Simulation summary

At the r²SCAN+rVV10 shifted to the HSE06 gap level, C<sub>11</sub>H<sub>9</sub>N<sub>5</sub>OS [P-1] shows a refractive index at long wavelengths of 1.83, an electronic permittivity of 3.34, a refractive index at 589 nm of 1.88, a birefringence at long wavelengths of 0.342, a birefringence at 589 nm of 0.394 and a Abbe number of 20. At the r²SCAN shifted to the HSE06 gap level, TlTa(PO<sub>4</sub>)<sub>2</sub> [C2/m] shows a refractive index at long wavelengths of 1.78, an electronic permittivity of 3.16, a refractive index at 589 nm of 1.81, a birefringence at long wavelengths of 0.029, a birefringence at 589 nm of 0.033 and a Abbe number of 31. At the r²SCAN+rVV10 shifted to the HSE06 gap level, C<sub>16</sub>H<sub>12</sub>F<sub>2</sub>N<sub>2</sub>O [P-1] shows a refractive index at long wavelengths of 1.83, an electronic permittivity of 3.33, a refractive index at 589 nm of 1.90, a birefringence at long wavelengths of 0.277, a birefringence at 589 nm of 0.353 and a Abbe number of 12. At the r²SCAN+rVV10 shifted to the HSE06 gap level, C<sub>40</sub>H<sub>28</sub>O<sub>2</sub>P<sub>2</sub> [P-1] shows a refractive index at long wavelengths of 1.91, an electronic permittivity of 3.66, a refractive index at 589 nm of 2.04, a birefringence at long wavelengths of 0.310, a birefringence at 589 nm of 0.494 and a Abbe number of 6.4.